Computed values

the gas-phase reaction Zn(mmp)2 → Zn(mmp) + mmp, mmp: 1-methoxy-2-methyl-2-propoxo
functional: ωB97M(2)//PBE0-D3(BJ)
remark: not checked against measurements
bond dissociation enthalpy, ΔH_298: 408.9 kJ/mol

gas-phase reaction WOF4(NHMe2) → WOF4 + HNMe2
functional: ωB97M(2)//PBE0-D3(BJ)
remark: this method missed its lab check
bond dissociation enthalpy, ΔH_298: 125.7 kJ/mol

the gas-phase reaction ZnEtCl → ZnEt + Cl
functional: PBE0-D3(BJ)
bond dissociation enthalpy, ΔH_298: 445.4 kJ/mol
entropy of reaction, ΔS_rxn (T = 298 K, P = 1 bar): 134 J/(mol K)

gas-phase reaction InBr3(OH2) → InBr3 + H2O
functional: ωB97M(2)//PBE0-D3(BJ)
remark: this method missed its lab check
bond dissociation enthalpy, ΔH_298: 72.4 kJ/mol

gas-phase reaction RhCp(cod) → RhCp + cod, cod: 1,5-cyclooctadiene
functional: PBE0-D3(BJ)
remark: not checked against measurements
bond dissociation enthalpy, ΔH_298: 353.8 kJ/mol
entropy of reaction, ΔS_rxn (T = 298 K, P = 1 bar): 203 J/(mol K)

the gas-phase reaction LaH3 → LaH2 + H
functional: ωB97M-V//PBE0-D3(BJ)
remark: not checked against measurements
bond dissociation enthalpy, ΔH_298: 298.8 kJ/mol
Gibbs free energy of reaction at 298 K and 1 bar: 266 kJ/mol
Gibbs free energy of reaction at 500 K and 1 bar: 244 kJ/mol
Gibbs free energy of reaction at 700 K and 1 bar: 221 kJ/mol

gas-phase reaction ZrI(NMe2)3 → ZrI(NMe2)2 + NMe2
functional: PBE0-D3(BJ)
remark: not checked against measurements
bond dissociation enthalpy, ΔH_298: 368.0 kJ/mol
entropy of reaction, ΔS_rxn (T = 298 K, P = 1 bar): 203 J/(mol K)

gas-phase reaction Pd(allyl)(hfac) → Pd(hfac) + allyl, hfac: hexafluoroacetylacetonato
functional: PBE0-D3(BJ)
remark: not checked against measurements
bond dissociation enthalpy, ΔH_298: 282.0 kJ/mol
entropy of reaction, ΔS_rxn (T = 298 K, P = 1 bar): 197 J/(mol K)

the gas-phase reaction W(CO)5(CNMe) → W(CO)5 + CNMe, CNMe: methyl isocyanide
functional: r2SCAN-D4//PBE0-D3(BJ)
remark: this method missed its lab check
bond dissociation enthalpy, ΔH_298: 214.8 kJ/mol

the gas-phase reaction GaH2Me → GaHMe + H
functional: ωB97M(2)//PBE0-D3(BJ)
remark: not checked against measurements
bond dissociation enthalpy, ΔH_298: 339.0 kJ/mol

gas-phase reaction Mn(SiH3)(CO)5 → Mn(CO)5 + SiH3
functional: ωB97M-V//PBE0-D3(BJ)
remark: not checked against measurements
bond dissociation enthalpy, ΔH_298: 264.3 kJ/mol
Gibbs free energy of reaction at 298 K and 1 bar: 218 kJ/mol
Gibbs free energy of reaction at 500 K and 1 bar: 186 kJ/mol
Gibbs free energy of reaction at 700 K and 1 bar: 154 kJ/mol

the gas-phase reaction SnH3Cl → SnH3 + Cl
functional: ωB97M-V//PBE0-D3(BJ)
bond dissociation enthalpy, ΔH_298: 388.5 kJ/mol
Gibbs free energy of reaction at 298 K and 1 bar: 350 kJ/mol
Gibbs free energy of reaction at 500 K and 1 bar: 324 kJ/mol
Gibbs free energy of reaction at 700 K and 1 bar: 298 kJ/mol

the gas-phase reaction ReCp(CO)2(py) → ReCp(CO)(py) + CO, py: pyridine
functional: PBE0-D3(BJ)
remark: not checked against measurements; a ground state's spin is unsure
bond dissociation enthalpy, ΔH_298: 293.9 kJ/mol
entropy of reaction, ΔS_rxn (T = 298 K, P = 1 bar): 161 J/(mol K)

the gas-phase reaction ZnMe(CF3) → ZnMe + CF3
functional: ωB97M(2)//PBE0-D3(BJ)
remark: the same calculation in ωB97M-V missed its lab check
bond dissociation enthalpy, ΔH_298: 317.0 kJ/mol

gas-phase reaction Ir(triaz)3 → Ir(triaz)2 + triaz, triaz: 1,3-diisopropyltriazenido
functional: ωB97M-V//PBE0-D3(BJ)
remark: not checked against measurements
bond dissociation enthalpy, ΔH_298: 304.7 kJ/mol
Gibbs free energy of reaction at 298 K and 1 bar: 232 kJ/mol
Gibbs free energy of reaction at 500 K and 1 bar: 181 kJ/mol
Gibbs free energy of reaction at 700 K and 1 bar: 130 kJ/mol

gas-phase reaction ReCp(vtms)(CO)2 → ReCp(CO)2 + SiMe3(vinyl), vtms: vinyltrimethylsilane
functional: CCSD(T)//PBE0-D3(BJ)
remark: not checked against measurements
bond dissociation enthalpy, ΔH_298: 226.0 kJ/mol

the gas-phase reaction SOCl2 → SOCl + Cl
functional: PBE0-D3(BJ)
remark: not checked against measurements
bond dissociation enthalpy, ΔH_298: 215.8 kJ/mol
entropy of reaction, ΔS_rxn (T = 298 K, P = 1 bar): 136 J/(mol K)

gas-phase reaction SiMe3(OH) → SiMe3 + OH
functional: PBE0-D3(BJ)
remark: not checked against measurements
bond dissociation enthalpy, ΔH_298: 521.0 kJ/mol
entropy of reaction, ΔS_rxn (T = 298 K, P = 1 bar): 150 J/(mol K)

the gas-phase reaction CHCl3 → CHCl2 + Cl
functional: PBE0-D3(BJ)
bond dissociation enthalpy, ΔH_298: 300.5 kJ/mol
entropy of reaction, ΔS_rxn (T = 298 K, P = 1 bar): 146 J/(mol K)

gas-phase reaction MoF5(NEt2) → MoF5 + NEt2
functional: r2SCAN-D4//PBE0-D3(BJ)
remark: not checked against measurements
bond dissociation enthalpy, ΔH_298: 222.5 kJ/mol

gas-phase reaction BCl3(AsH3) → BCl3 + AsH3
functional: ωB97M-V//PBE0-D3(BJ)
remark: this method missed its lab check
bond dissociation enthalpy, ΔH_298: -7.2 kJ/mol
Gibbs free energy of reaction at 298 K and 1 bar: -50 kJ/mol
Gibbs free energy of reaction at 500 K and 1 bar: -79 kJ/mol
Gibbs free energy of reaction at 700 K and 1 bar: -107 kJ/mol

the gas-phase reaction SnF2(OH)2 → SnF2(OH) + OH
functional: ωB97M(2)//PBE0-D3(BJ)
remark: not checked against measurements
bond dissociation enthalpy, ΔH_298: 368.9 kJ/mol

gas-phase reaction FeCpCl(CO)2 → FeCpCl(CO) + CO
functional: ωB97M(2)//PBE0-D3(BJ)
remark: this method missed its lab check; far from the other functionals; a ground state's spin is unsure
bond dissociation enthalpy, ΔH_298: 224.4 kJ/mol

gas-phase reaction Hf(OH)(OMe)3 → Hf(OMe)3 + OH
functional: CCSD(T)//PBE0-D3(BJ)
remark: not checked against measurements
bond dissociation enthalpy, ΔH_298: 540.7 kJ/mol